{"formula": "Zn6SSeTe4", "sg": "P3m1", "xc": "MACE-MPA-0 (machine-learned potential)", "formation energy from the elements [eV per atom]": -0.5}
{"formula": "MgAu2In", "sg": "Fm-3m", "xc": "RPA@r2SCAN", "formation energy from the elements [eV per atom]": -0.4}
{"formula": "TiCo5As", "sg": "P4/mmm", "xc": "r2SCAN meta-GGA", "remark": "doubtful", "formation energy from the elements [eV per atom]": -0.1}
{"formula": "MnNi10", "sg": "C2/m", "xc": "PET-OMat-S (machine-learned potential)", "formation energy from the elements [eV per atom]": 0.0}
{"formula": "TaTi3V6W2", "sg": "R-3m", "case": "R-3m ordered phase, 38% dissimilar pairs", "xc": "SevenNet-l3i5 (machine-learned potential)", "formation energy from the elements [eV per atom]": 0.0}
{"formula": "Ca2ScNbO6", "sg": "Fm-3m", "xc": "HSE06 hybrid DFT", "formation energy from the elements [eV per atom]": -3.2}
{"formula": "ZrTaNi4Te6", "sg": "Pm", "xc": "r2SCAN+rVV10", "formation energy from the elements [eV per atom]": -0.5}
{"formula": "HfSe2", "sg": "Pca21", "xc": "TPSS", "formation energy from the elements [eV per atom]": -1.2}